Within PBEsol, WC-type molybdenum monocarbide (-2% isotropic strain within the (0001) plane) (remark: without LO-TO splitting) is found to have a highest optical phonon frequency at Γ of 637 cm-1. K2CsOBr (P4/mmm) was studied in PBEsol (remark: without LO-TO splitting), where its highest optical phonon frequency at Γ equals 222 cm-1. Within PBEsol, hexagonal ordered Mg0.75Hg0.25O (#187) (remark: without LO-TO splitting) is found to have a highest optical phonon frequency at Γ of 555 cm-1. Within r2SCAN+D3(BJ), HfZrTiS6 (Cm) (+2.4% uniaxial strain along [010], other dimensions held) (remark: without LO-TO splitting) is found to have a highest optical phonon frequency at Γ of 351 cm-1. cubic Ta3Cu (#223) was studied in PBEsol (remark: without LO-TO splitting), where its highest optical phonon frequency at Γ equals 251 cm-1. Within PBEsol, rhombohedral ScIn2AlN4 (#160) (remark: without LO-TO splitting) is found to have a highest optical phonon frequency at Γ of 648 cm-1. tetragonal Hf2TaC3 (#139) was studied in PET-OMAD-S (machine-learned potential) (remark: without LO-TO splitting), where its highest optical phonon frequency at Γ equals 667 cm-1. RuAl2 (Fddd) was studied in rev-vdW-DF2 (remark: without LO-TO splitting), where its highest optical phonon frequency at Γ equals 457 cm-1. Within r²SCAN, Sr2GeO4 (P21/m) (remark: without LO-TO splitting) is found to have a highest optical phonon frequency at Γ of 748 cm-1. Within r²SCAN, rhombohedral TiAlO3 (#148) (remark: without LO-TO splitting) is found to have a highest optical phonon frequency at Γ of 735 cm-1. monoclinic Na2YBiTe4 (#10) (under biaxial strain of +2% in the (100) plane, other dimensions fixed) was studied in r²SCAN (remark: without LO-TO splitting), where its highest optical phonon frequency at Γ equals 166 cm-1. L21 TiCo2Ga (under biaxial strain of +4.5% in the (001) plane, other dimensions fixed) was studied in SevenNet-l3i5 (machine-learned potential) (remark: without LO-TO splitting), where its highest optical phonon frequency at Γ equals 155 cm-1. monoclinic InAl2P2Bi (#8) was studied in PBEsol (remark: without LO-TO splitting), where its highest optical phonon frequency at Γ equals 430 cm-1. monoclinic calcium metatantalate (#12) was studied in PBEsol (remark: without LO-TO splitting), where its highest optical phonon frequency at Γ equals 846 cm-1. tetragonal Cs2MgH4 (#139) (+1.6% uniaxial deformation along [100], cell otherwise fixed) was studied in AM05 (remark: without LO-TO splitting), where its highest optical phonon frequency at Γ equals 989 cm-1. tetragonal K2ZnSiS4 (#82) was studied in PET-OMAD-S (machine-learned potential) (remark: without LO-TO splitting), where its highest optical phonon frequency at Γ equals 502 cm-1. Within rVV10, monoclinic SrBi2O4 (#12) (-0.75% isotropic strain within the (100) plane) (remark: without LO-TO splitting) is found to have a highest optical phonon frequency at Γ of 625 cm-1. trigonal Mg2CdHgTe4 (#156) (-1% isotropic strain within the (0001) plane) was studied in SevenNet-l3i5+D3(BJ) (machine-learned potential) (remark: without LO-TO splitting), where its highest optical phonon frequency at Γ equals 248 cm-1. Within r²SCAN, monoclinic Ga2SeTe2 (#9) (-0.5% isotropic strain within the (010) plane) (remark: without LO-TO splitting) is found to have a highest optical phonon frequency at Γ of 271 cm-1. tetragonal Nb3Au2 (#139) (+2.4% isotropic strain within the (001) plane) was studied in PBEsol (remark: without LO-TO splitting), where its highest optical phonon frequency at Γ equals 245 cm-1. cubic ordered Mg0.75Zn0.25Te (#215) was studied in r²SCAN (remark: without LO-TO splitting), where its highest optical phonon frequency at Γ equals 275 cm-1. trigonal Sr3Ti2SnO9 (#164) was studied in PBEsol (remark: without LO-TO splitting), where its highest optical phonon frequency at Γ equals 823 cm-1. Within HSE06, tetragonal ordered AlP0.75As0.25 (#115) (+2% isotropic strain within the (001) plane) (remark: without LO-TO splitting) is found to have a highest optical phonon frequency at Γ of 456 cm-1. Within PET-OMat-S (machine-learned potential), cubic RuCu7 (#225) (remark: without LO-TO splitting) is found to have a highest optical phonon frequency at Γ of 263 cm-1. Within MACE-MPA-0 (machine-learned potential), trigonal CsGeSbI6 (#149) (remark: without LO-TO splitting) is found to have a highest optical phonon frequency at Γ of 177 cm-1. AgBC4P2N2 (Cmm2) was studied in PBEsol (remark: without LO-TO splitting), where its highest optical phonon frequency at Γ equals 2261 cm-1. trigonal In4Ga2Sb3As3 (#156) was studied in r²SCAN (remark: without LO-TO splitting), where its highest optical phonon frequency at Γ equals 224 cm-1. Ga2PSb (R3m) was studied in r²SCAN (remark: without LO-TO splitting), where its highest optical phonon frequency at Γ equals 357 cm-1. Within r2SCAN+D3(BJ)-ATM, Zn2Al3InO8 (R-3m) (remark: without LO-TO splitting) is found to have a highest optical phonon frequency at Γ of 721 cm-1. cubic PdAu2In (#216) was studied in PBEsol (remark: without LO-TO splitting), where its highest optical phonon frequency at Γ equals 147 cm-1. Within r2SCAN+D3(BJ)-ATM, HfTi2SiC4 (P3m1) (+1.6% biaxial strain in the (0001) plane) (remark: without LO-TO splitting) is found to have a highest optical phonon frequency at Γ of 824 cm-1. orthorhombic Li3Sc3Ag3Al2Ga (#44) (+0.5% isotropic strain within the (001) plane) was studied in PET-MAD-S 1.6 (machine-learned potential) (remark: without LO-TO splitting), where its highest optical phonon frequency at Γ equals 387 cm-1.